{"formula": "tetragonal AgSr₂LiO₄", "sg": "P4/mmm", "case": "+3% strain along the [001] axis, no transverse cell relaxation", "xc": "DFT-HSE06", "average nearest-neighbor distance [angstrom]": 2.167, "shortest bond length from Li to its first coordination sphere [angstrom]": 2.040, "longest Li bond length in the first coordination shell [angstrom]": 2.040}
{"formula": "monoclinic InAt₃", "sg": "C2/m", "xc": "r2SCAN+D3(BJ)", "ΔEf [eV per atom]": -0.73}